DFT results

Crystal & Space group & System & Functional & Remark & Result \\
\hline
α-Al2O3 & R-3c & Na on Al's site, in its lowest form at each charge & hybrid DFT (HSE06) & not checked against measurements & (1-/2-) defect level above the top of the valence band 1.53 eV; shift per unit pressure of the (-1/-2) defect level measured from the valence band edge, E$_T$ − E$_V$ 3 meV/GPa; pressure coefficient of the (-1/-2) transition level relative to the conduction band, as depth below the CBM 48 meV/GPa \\
alpha-quartz SiO2 & P3221 & Fe on Si's site, in its lowest form at each charge & DFT (r2SCAN) & not checked against measurements & (0/1-) defect level above the top of the valence band 2.10 eV; shift per unit pressure of the (0/-1) defect level measured from the valence band edge, E$_T$ − E$_V$ 37 meV/GPa; pressure coefficient of the (0/-1) transition level relative to the conduction band, as depth below the CBM 56 meV/GPa \\
c-Si & - & vanadium interstitial defect & hybrid DFT (HSE06) & a lower state may be missing; less sure for a partly filled d or f shell; this method missed its lab check & (2+/1+) defect level above the top of the valence band 0.41 eV; (2+/1+) defect level below the bottom of the conduction band 0.73 eV; (1+/0) defect level above the top of the valence band 1.06 eV; (1+/0) defect level below the bottom of the conduction band 0.08 eV \\
an extra Rh atom in amorphous SiO2 & - & mean over cells' lowest sites & r²SCAN+rVV10 on r²SCAN geometries & not checked against measurements; a learned potential made the glass; inside a band & (3+/2+) defect level above the top of the valence band -1.07 eV \\
O interstitial in 2:1:2 (In:Ga:Zn) amorphous In-Ga-Zn oxide & - & at a site where it rests at charge 0 as a peroxide ion, with O bonded to Zn at 2.10 Å, In at 2.20 Å, In at 2.21 Å, and O bonded to In at 2.28 Å, In at 2.41 Å, In at 2.51 Å & hybrid DFT (HSE06) & a learned potential made the glass; not checked against measurements, and a related check on crystals missed; one site in one model & (0/2-) defect level above the top of the valence band 1.51 eV \\
m-HfO$_2$ & - & oxygen vacancy adjacent to a fluorine substitutional on oxygen (V$_{\mathrm{O}}$–F$_{\mathrm{O}}$), on the O site with 4 Hf neighbours at a mean 2.20 Å and the O site with 3 Hf neighbours at a mean 2.08 Å, net spin 0 μB at charge -1 and 1 μB at charge -2 & DD-r²SCAN & - & (1-/2-) defect level above the top of the valence band 6.09 eV; (1-/2-) defect level below the bottom of the conduction band 0.49 eV \\
zinc-blende ZnSe & F-43m & Y on Zn's site & DD-RSH-CAM + a hydrogenic model with r²SCAN's band mass & this method missed its lab check & (1+/0) defect level above the top of the valence band 3.06 eV; (1+/0) defect level below the bottom of the conduction band 0.02 eV \\
zircon-type O$_4$SiZr & - & hydrogen interstitial defect adjacent to a fluorine substitutional on oxygen (H$_{\mathrm{i}}$–F$_{\mathrm{O}}$), in its lowest form at each charge & hybrid DFT (HSE06) & not checked against measurements & (0/1-) defect level above the top of the valence band 6.04 eV; shift per unit pressure of the (0/-1) defect level measured from the valence band edge, E$_T$ − E$_V$ 25 meV/GPa; pressure coefficient of the (0/-1) transition level relative to the conduction band, as depth below the CBM 2 meV/GPa \\
sellaite (F$_2$Mg) & - & indium substitutional on magnesium (In$_{\mathrm{Mg}}$) & r²SCAN with HSE06 band edges & the host's gap may be too narrow; this method missed its lab check & (1+/0) defect level above the top of the valence band 6.67 eV; (1+/0) defect level below the bottom of the conduction band 2.79 eV; (0/1-) defect level above the top of the valence band 7.00 eV; (0/1-) defect level below the bottom of the conduction band 2.46 eV \\
h-BN & No. 194 & carbon interstitial defect (C$_{\mathrm{i}}$) & hybrid DFT (HSE06) & a lower state may be missing; a charge may not be stable; the host's gap may be too narrow; this method missed its lab check & (2+/1+) defect level above the top of the valence band 1.54 eV; (2+/1+) defect level below the bottom of the conduction band 3.98 eV; (1+/0) defect level above the top of the valence band 1.74 eV; (1+/0) defect level below the bottom of the conduction band 3.77 eV \\
vanadium on Mo's site in free-standing monolayer MoS2 (2H) under 2% biaxial compression & - & - & dielectric-dependent range-separated hybrid r²SCAN & such values missed their lab check & (1+/0) defect level above the top of the valence band 0.13 eV; (1+/0) defect level below the bottom of the conduction band 2.89 eV; CTL (+1/0) w.r.t. vacuum -6.45 eV; (0/1-) defect level above the top of the valence band 1.00 eV; (0/1-) defect level below the bottom of the conduction band 2.02 eV; CTL (0/-1) w.r.t. vacuum -5.58 eV \\
rock-salt MgO & - & selenium substitutional on oxygen (Se$_{\mathrm{O}}$) & hybrid DFT (HSE06) & the host's gap may be too narrow & (1+/0) defect level above the top of the valence band 1.05 eV; (1+/0) defect level below the bottom of the conduction band 5.49 eV \\